Ni3Si in Pm-3m, cleavage on the (100) plane, L12 structure
functional: DFT-r2SCAN
remark: this method missed its lab check; r2SCAN probably overstates the clean faces' magnetism; leaves out plastic flow and lattice trapping
mode I critical stress intensity factor from the Griffith criterion, minimized over crack-front directions: 1.31 MPa m^0.5
ideally brittle (Griffith) mode I toughness, maximised over crack front orientation: 1.33 MPa m^0.5

Pt2Si in I4/mmm, cleavage on the (110) plane
functional: DFT-r2SCAN
remark: this method missed its lab check; leaves out plastic flow and lattice trapping
mode I critical stress intensity factor from the Griffith criterion, minimized over crack-front directions: 0.94 MPa m^0.5
ideally brittle (Griffith) mode I toughness, maximised over crack front orientation: 0.95 MPa m^0.5

cubic HfN in Fm-3m, cubic, cleavage fracture on (111) planes
functional: DFT-r2SCAN
remark: this method missed its lab check; r2SCAN probably overstates the clean faces' magnetism; leaves out plastic flow and lattice trapping
mode I critical stress intensity factor from the Griffith criterion, minimized over crack-front directions: 1.50 MPa m^0.5
ideally brittle (Griffith) mode I toughness, maximised over crack front orientation: 1.51 MPa m^0.5

cubic CdSe in F-43m, cubic, cleavage fracture on (100) planes
functional: DFT-r2SCAN
remark: this method missed its lab check; may depend on the slab's thickness; leaves out plastic flow and lattice trapping
mode I critical stress intensity factor from the Griffith criterion, minimized over crack-front directions: 0.202 MPa m^0.5
ideally brittle (Griffith) mode I toughness, maximised over crack front orientation: 0.213 MPa m^0.5